Simulation summary

a learned potential, Reuss's bound at 300 K, on a structure that the potential relaxed and DFT didn't gives orthorhombic Ca<sub>3</sub>TlBi<sub>2</sub> intermetallic (space group Immm) a bulk modulus in the Reuss approximation at 300 K computed with a machine-learned force field of 36.5 GPa. a learned potential, Reuss's bound at 300 K, on a structure that the potential relaxed and DFT didn't predicts that CrB-type YSi has a bulk modulus in the Reuss approximation at 300 K computed with a machine-learned force field of 94.5 GPa. a learned potential, Reuss's bound at 300 K, on a structure that the potential relaxed and DFT didn't predicts that Zr2TaB6 (space group P6/mmm) has a bulk modulus in the Reuss approximation at 300 K computed with a machine-learned force field of 260.8 GPa. a learned potential, Reuss's bound at 300 K, on a structure that the potential relaxed and DFT didn't gives Sc2BC2 (space group I4/mmm) a bulk modulus in the Reuss approximation at 300 K computed with a machine-learned force field of 147.1 GPa.